Computed values

We ran MACE-MPA-0 (machine-learned potential) on a neutral Se vacancy (next to 2 Sb and 1 Sc) in a sheet of ScSbSe2Te (30-atom cell, from the pure elements) and found that its formation energy is 2.00 eV. We ran HSE on a neutral Cu self-interstitial (Cu(i)) in Au2AgCuIn2 [P-4m2, no. 115] (24-site supercell, all Δμ = 0 relative to the elemental phases) (remark: doubtful: it includes the strain energy of another functional's geometry) and found that its formation energy is -0.39 eV. We ran SevenNet-l3i5+D3(BJ) (machine-learned potential) on neutral F in an interstitial position (F(i)) in KNbO3 [Amm2, no. 38] (30-site supercell, all Δμ = 0 relative to the elemental phases) and found that its formation energy is 0.49 eV. We ran HSE on a neutral Ga-on-Sc antisite (13-fold site) in Sc6NiGa2 [P-62m] (27-atom cell, from the pure elements) (remark: doubtful: it includes the strain energy of another functional's geometry) and found that its formation energy is 0.29 eV.